{"formula": "bare Ge(100) slab with p(2×2) dimer buckling", "case": "O atom (bonded to C; one of 2 alike) of intact adsorbed CoCp(CO)2, coverage 0.78 per nm²", "xc": "r²SCAN on r²SCAN+rVV10 geometries", "remark": "less sure, as electrons probably drifted into a level that the hole pulls down", "Bader charge on O in the core-hole state, including the charge of the hole [e]": -0.70, "increase in the adsorbate's Bader electron population with the core hole (an overestimate of the charge transfer)": 0.46}
{"formula": "clean anatase TiO2(101) surface", "case": "surface O atom (bonded to 2 Ti, and to Hf of the adsorbate; level with the adsorbate-free surface's top heavy atom; one of 3 alike) beside the adsorbed product of the step Hf(NMe2)3* → Hf(NMe2)2* + NMe2* (earlier: Hf(NMe2)4 dissociates at its bond to NMe2), coverage 0.86 per nm²", "xc": "r²SCAN on r²SCAN+rVV10 geometries", "remark": "the product may have lower forms", "ground-state partial charge on O from Bader analysis [e]": -1.20, "Bader charge on O in the core-hole state, including the charge of the hole [e]": -0.77, "initial-state O 1s CLS range over like atoms (max − min) [eV]": 0.33}
{"formula": "hydroxylated α-cristobalite SiO2(101) (single silanols, 4.9 OH/nm²)", "case": "surface O atom (bonded to Si, and to W of the adsorbate; 0.4 Å below the adsorbate-free surface's top heavy atom) beside the adsorbed product of the step O-W(NtBu)2(NMe2)* + O3 → O-W(NtBu)2(NMeCH2-OOOH)* (earlier: W(NtBu)2(NMe2)2 binds at O-H and loses NMe2 as HNMe2), coverage 0.61 per nm²", "xc": "r²SCAN on r²SCAN+rVV10 geometries", "remark": "the product may have lower forms", "ground-state partial charge on O from Bader analysis [e]": -1.43, "Bader charge on O in the core-hole state, including the charge of the hole [e]": -0.83}
{"formula": "Ru", "sg": "P63/mmc", "case": "O interstitial at the (10-11) CTB", "xc": "r²SCAN", "Q_Bader(O), lowest-energy fault site [e]": -0.99, "dNN(O), lowest-energy fault site [Å]": 1.919, "net atomic charge of O from Bader analysis, far from the fault [e]": -0.98, "shortest interatomic distance to O at a site far from the fault [Å]": 1.879, "relaxation volume at a bulk-like site far from the fault plane [Å3]": 11.0}
{"formula": "silicon (100) surface (2×1) whose dimers each carry one hydrogen atom and one OH group, with all the groups on the same side of the row", "case": "surface O atom (bonded to Si, and to Sn of the adsorbate; level with the adsorbate-free surface's top heavy atom) beside the adsorbed product of the step O-H* + Sn(NMe2)4 → O-Sn(NMe2)3* + HNMe2, coverage 0.85 per nm²", "xc": "r²SCAN on r²SCAN+rVV10 geometries", "remark": "the surface is metastable, as it has a lower form; the product may have lower forms", "ground-state partial charge on O from Bader analysis [e]": -1.48, "Bader charge on O in the core-hole state, including the charge of the hole [e]": -0.89}
{"formula": "hydroxylated hexagonal La2O3(0001), with 10.0 OH per nm²", "case": "surface O atom (bonded to 3 La, and to Al of the adsorbate; 0.3 Å below the adsorbate-free surface's top heavy atom) beside the adsorbed product of the step O-AlMeCl* + H2O → O-AlCl(OH)* + CH4 (earlier: AlMe2Cl monomer binds at O-H and loses Me as CH4), coverage 0.83 per nm²", "xc": "r²SCAN on r²SCAN+rVV10 geometries", "remark": "one of several forms of this termination; the surface is metastable, as it has a lower form; the product may have lower forms", "ground-state partial charge on O from Bader analysis [e]": -1.51}
{"formula": "zircon (ZrSiO4)", "case": "La-on-Zr substitution adjacent to a H interstitial, charge 0, atom: O with 1 H at 0.99 Å, 1 Si at 1.70 Å, 1 Zr at 2.37 Å and 1 La at 2.59 Å, 1.0 Å from the defect", "xc": "r²SCAN", "ground-state q_Bader(O) [e]": -1.49, "Bader charge difference Δq of O (defective minus pristine crystal) [e]": -0.01}
{"formula": "hydroxylated monoclinic HfO2(-111) surface (2.3 terminal OH/nm², 2.3 bridging OH/nm²)", "case": "O atom (bonded to N, and to Hf of the surface) of intact adsorbed Co(CO)3(NO), coverage 0.76 per nm²", "xc": "r²SCAN on r²SCAN+rVV10 geometries", "remark": "a bond of the surface opens", "ground-state partial charge on O from Bader analysis [e]": -0.65, "Bader charge on O in the core-hole state, including the charge of the hole [e]": -0.48, "increase in the adsorbate's Bader electron population with the core hole (an overestimate of the charge transfer)": 0.21}
{"formula": "hydroxylated wurtzite ZnO(0001) surface with 5.6 OH per nm² in bridge sites", "case": "O atom (in C3H9O3Sn; bonded to C and Sn; one of 2 alike) of the adsorbed product of the step O-H* + Sn(OMe)4 → O-Sn(OMe)3* + MeOH, coverage 0.92 per nm²", "xc": "r²SCAN on r²SCAN+rVV10 geometries", "remark": "the slab has an unscreened polarization field; the product may have lower forms", "ground-state partial charge on O from Bader analysis [e]": -1.21, "Bader charge on O in the core-hole state, including the charge of the hole [e]": -0.72, "increase in the adsorbate's Bader electron population with the core hole (an overestimate of the charge transfer)": 0.22, "initial-state O 1s CLS range over like atoms (max − min) [eV]": 0.19}
{"formula": "surface-hydroxylated bixbyite-structured In2O3(111) bearing 3.4 bridge-bonded OH per nm²", "case": "surface O atom (bonded to H and In, and to Ga of the adsorbate; 0.8 Å above the adsorbate-free surface's top heavy atom) beside the adsorbed product of the step O-GaEt2* + H2O → O-GaEt(OH)* + C2H6 (earlier: GaEt3 binds at O-H and loses Et as C2H6), coverage 0.56 per nm²", "xc": "r²SCAN on r²SCAN+rVV10 geometries", "remark": "the product may have lower forms", "ground-state partial charge on O from Bader analysis [e]": -1.28, "Bader charge on O in the core-hole state, including the charge of the hole [e]": -0.85}
{"formula": "excess oxygen atom in a-Zr41Si11N48", "case": "in one cell, at the highest saddle of the easiest endless path, with nearby atoms Zr 2.04, Zr 2.06, Si 2.36 Å away", "xc": "r²SCAN", "remark": "a learned potential made the glass", "AIM charge of O [e]": -1.30, "approximate partial volume of O [Å3]": 1.9, "displacement of the most displaced host atom (N) [Å]": 0.42}
{"formula": "chlorinated α-Al2O3(0001) slab with a terminal Cl density of 5.1 nm⁻² and a bridging OH density of 5.1 nm⁻²", "case": "surface O atom (bonded to 3 Al, and to Si of the adsorbate; 2.7 Å below the adsorbate-free surface's top heavy atom; one of 3 alike) beside the adsorbed product of the step O-H* + SiH3(NiPr2) → O-SiH3* + HNiPr2, coverage 0.73 per nm²", "xc": "r²SCAN on r²SCAN+rVV10 geometries", "remark": "the product may have lower forms", "ground-state partial charge on O from Bader analysis [e]": -1.69, "Bader charge on O in the core-hole state, including the charge of the hole [e]": -0.99, "initial-state O 1s CLS range over like atoms (max − min) [eV]": 0.18}
{"formula": "excess oxygen atom in a-Ru50Ti50", "case": "in one cell, at the highest saddle of the easiest endless path, with nearby atoms Ti 1.91, Ti 1.96, Ti 2.04, Ru 2.13 Å away", "xc": "r²SCAN", "remark": "a learned potential made the glass", "AIM charge of O [e]": -1.27, "approximate partial volume of O [Å3]": 6.4, "displacement of the most displaced host atom (Ru) [Å]": 0.32}
{"formula": "Cu", "sg": "Fm-3m", "case": "(100) cleavage with O occupying interstitial sites on the fracture plane, 3.92 O per nm² or 1 per 4 primitive cells of the plane, neutral cell, cut between atomic planes 1.79 Å apart, with O on the relaxed surface after cleaving", "xc": "r²SCAN", "partial charge on oxygen from Bader analysis [e]": -1.05, "minimum O-Cu distance [Å]": 1.965, "O height above the topmost host atom [Å]": 0.78}
{"formula": "MgO", "case": "Na-on-Mg substitution, charge -1, atom: O with 5 Mg at 2.00 to 2.09 Å and 1 Na at 2.22 Å, 2.2 Å from the defect", "xc": "r²SCAN", "ground-state q_Bader(O) [e]": -1.66, "Bader charge difference Δq of O (defective minus pristine crystal) [e]": 0.01}
{"formula": "bare (-111) surface of monoclinic ZrO2", "case": "O atom (in CH3O; bonded to C, and to 2 Zr of the surface) of reacted SiMe3(OMe) (split into C3H9Si (on O) and CH3O (on Zr)), coverage 0.75 per nm²", "xc": "r²SCAN on r²SCAN+rVV10 geometries", "remark": "other products may be lower", "ground-state partial charge on O from Bader analysis [e]": -1.25, "Bader charge on O in the core-hole state, including the charge of the hole [e]": -0.75, "increase in the adsorbate's Bader electron population with the core hole (an overestimate of the charge transfer)": 0.27}
{"formula": "tetragonal SrTiO3", "sg": "I4/mcm", "case": "Rh on Ti's site, charge -1, atom: O with 1 Ti at 1.88 Å, 1 Rh at 2.00 Å and 4 Sr at 2.68 to 2.84 Å, 2.0 Å from the defect", "xc": "r²SCAN", "ground-state q_Bader(O) [e]": -1.21, "Bader charge difference Δq of O (defective minus pristine crystal) [e]": 0.10}
{"formula": "HfZrO4", "sg": "Pc", "case": "La on Zr's site next to N on O's site, polar orthorhombic phase, Hf and Zr in alternate (001) planes, charge +2, on the O site with 2 Hf at 2.04 to 2.13 Å and 1 Zr at 2.17 Å", "xc": "r²SCAN", "Bader charge on a single O atom at 2.8 Å from the defect centre, the lower of 2 distinct values there [e]": -1.32, "O QTAIM charge (single atom, 2.8 Å from the defect centre, higher-valued of 2 site types there) [e]": -0.91, "atoms-in-molecules (AIM) charge of one oxygen atom 2.9 Å from the defect's center [e]": -1.34, "atoms-in-molecules (AIM) charge of one oxygen atom 3.0 Å from the defect's center [e]": -1.29, "O Bader charge (mean of 2 atoms, 3.3 Å from defect centre) [e]": -1.33, "atoms-in-molecules (AIM) charge of one oxygen atom 3.7 Å from the defect's center [e]": -1.33}
{"formula": "β-Ga2O3", "sg": "C2/m", "case": "Hg on Ga's site, charge -1, on the Ga site with 6 O at 1.94 to 2.07 Å, atom: O with 2 Ga at 1.80 Å and 1 Hg at 2.19 Å, 2.2 Å from the defect", "xc": "r²SCAN", "ground-state q_Bader(O) [e]": -1.25, "Bader charge difference Δq of O (defective minus pristine crystal) [e]": 0.05}
{"formula": "an extra O atom in amorphous Cu50Ta50", "case": "in one cell, at the most stable site, with nearby atoms Ta 2.02, Ta 2.05, Ta 2.09, Ta 2.11 Å away", "xc": "r²SCAN", "remark": "a learned potential made the glass", "AIM charge of O [e]": -1.30, "approximate partial volume of O [Å3]": 7.4, "displacement of the most displaced host atom (Ta) [Å]": 0.33}
{"formula": "W(110), with half a layer of O in threefold hollows (2×1)", "case": "O atom (in ClMoO2; bonded to Mo, and to 3 W of the surface) of reacted MoO2Cl2 (split into ClMoO2 (on W) and Cl (on W)), coverage 0.88 per nm²", "xc": "r²SCAN on r²SCAN+rVV10 geometries", "remark": "other products may be lower", "ground-state partial charge on O from Bader analysis [e]": -1.14, "Bader charge on O in the core-hole state, including the charge of the hole [e]": -0.78, "increase in the adsorbate's Bader electron population with the core hole (an overestimate of the charge transfer)": 0.71}
{"formula": "hydroxylated bixbyite Y2O3(111), with 3.1 bridging OH per nm²", "case": "O atom (in C2F3O2; bonded to C, and to Y of the surface) of the adsorbed product of the step OH* + CF3COOH → O2CCF3* + H2O, coverage 0.52 per nm²", "xc": "r²SCAN on r²SCAN+rVV10 geometries", "remark": "the product may have lower forms", "ground-state partial charge on O from Bader analysis [e]": -1.25}
{"formula": "W(001)/o-Hf0.5Zr0.5O2/W(001) capacitor with an excess of 6.0 O/nm²", "case": "O atom (bonded to 1 W at 2.03 Å and 2 Zr at 2.12 to 2.15 Å; 3.1 Å from the defect's centre; 2.2 Å into the orthorhombic Hf0.5Zr0.5O2 from the electrode's outer plane that the polarization points towards) at N on O's site (in the electrode's outer plane that the polarization points towards) in a stack", "xc": "r²SCAN", "remark": "one small model of the interface; the stack has a lower, rebuilt form; includes a wider rearrangement of the stack; atoms move off their sites", "Bader partial charge q of oxygen (ground state) [e]": -1.35, "screening charge (electrons gained) on the core-hole atom in bands within roughly 1 eV of EF": -0.03}
{"formula": "excess oxygen atom in a-Ni55W45", "case": "in one cell, at the highest saddle of the easiest endless path, with nearby atoms W 1.99, W 2.00, W 2.03, Ni 2.28, W 2.39 Å away", "xc": "r²SCAN", "remark": "a learned potential made the glass", "AIM charge of O [e]": -1.21, "approximate partial volume of O [Å3]": 7.7, "displacement of the most displaced host atom (Ni) [Å]": 0.87}
{"formula": "bare CoSi2(111), ending in a Si-Co-Si trilayer", "case": "O atom (bonded to 2 Si and Co of the surface) of reacted RuO4 (split into O3Ru (on Co and Si) and O (on Co and Si)), coverage 0.91 per nm²", "xc": "r²SCAN on r²SCAN+rVV10 geometries", "remark": "other products may be lower", "ground-state partial charge on O from Bader analysis [e]": -1.54, "Bader charge on O in the core-hole state, including the charge of the hole [e]": -0.96, "increase in the adsorbate's Bader electron population with the core hole (an overestimate of the charge transfer)": 0.49}
{"formula": "zircon-type HfSiO4", "case": "Si-on-Hf antisite defect adjacent to a H interstitial, charge -1, atom: O with 1 Si at 1.58 Å and 1 Hf at 2.06 Å, 1.8 Å from the defect", "xc": "r²SCAN", "ground-state q_Bader(O) [e]": -1.46, "Bader charge difference Δq of O (defective minus pristine crystal) [e]": 0.02}
{"formula": "pristine AlN(10-10)", "case": "O atom (bonded to C, and to Al of the surface; O-C 1.30 Å, O-surface Al 1.90 Å) of intact adsorbed CoCp(CO)2, coverage 1.08 per nm²", "xc": "r²SCAN on r²SCAN+rVV10 geometries", "ground-state partial charge on O from Bader analysis [e]": -1.33, "Bader charge on O in the core-hole state, including the charge of the hole [e]": -0.79, "increase in the adsorbate's Bader electron population with the core hole (an overestimate of the charge transfer)": 0.30}
{"formula": "β-Si3N4(0001) with 6.0 Si-H and 6.0 NH per nm²", "case": "O atom (in HO2; bonded to O, and to Si of the surface) of reacted O2 (turned into HO2 (with H from the slab, on Si)), coverage 0.67 per nm²", "xc": "r²SCAN on r²SCAN+rVV10 geometries", "remark": "other products may be lower; less sure, as electrons probably drifted into a level that the hole pulls down", "Bader charge on O in the core-hole state, including the charge of the hole [e]": -0.48, "increase in the adsorbate's Bader electron population with the core hole (an overestimate of the charge transfer)": 0.36}
{"formula": "excess oxygen atom in a-W2N", "case": "in one cell, at the most stable site, with nearby atoms W 2.03, W 2.03, W 2.10, W 2.35 Å away", "xc": "r²SCAN", "remark": "a most stable site has a host atom moved to another place, and a lower one may have been missed; a learned potential made the glass", "AIM charge of O [e]": -1.19, "approximate partial volume of O [Å3]": 4.4, "displacement of the most displaced host atom (N) [Å]": 2.79}
{"formula": "clean Si0.5Ge0.5(100)-p(2×2) with buckled dimers", "case": "O atom (bonded to H and O) of intact adsorbed H2O2, coverage 0.82 per nm²", "xc": "r²SCAN on r²SCAN+rVV10 geometries", "remark": "one random arrangement of the alloy; at best metastable, as a reacted form is lower", "ground-state partial charge on O from Bader analysis [e]": -0.54}
{"formula": "uncovered (111) face of platinum", "case": "O atom (bonded to Ru) of intact adsorbed RuO4, coverage 0.94 per nm²", "xc": "r²SCAN on r²SCAN+rVV10 geometries", "ground-state partial charge on O from Bader analysis [e]": -0.58}
{"formula": "uncovered (110) face of molybdenum", "case": "O atom (bonded to C; one of 2 alike) of intact adsorbed dicobalt hexacarbonyl tert-butylacetylene, coverage 0.65 per nm²", "xc": "r²SCAN on r²SCAN+rVV10 geometries", "remark": "partly dissociated, with a bond stretched by over 18%; a charge-transfer final state, so the main line may lie higher", "Bader charge on O in the core-hole state, including the charge of the hole [e]": -0.71, "increase in the adsorbate's Bader electron population with the core hole (an overestimate of the charge transfer)": 0.90}